DFT results

Task: estimate the r²SCANh result for Bi3AlO6 (P1).
Answer: theoretical direct band gap 4.17 eV and ρ 7.86 g/cm³

Q: What does HSE give for hexagonal Al2Na3H9 (P6_3/m)?
A: The theoretical direct band gap is 4.01 eV.

Q: What does r²SCAN give for monoclinic MoIn15O24 (C2)?
A: The heat of formation is -1.83 eV atom⁻¹.

Task: estimate the r²SCAN result for tetragonal Cu8Si(301) surface (I4/mmm) (slab: large).
Answer: r²SCAN adsorption energy of H -0.43 eV, r²SCAN adsorption energy of S -1.44 eV and r2SCAN-calculated ΔΔE_ads(H − S) 1.01 eV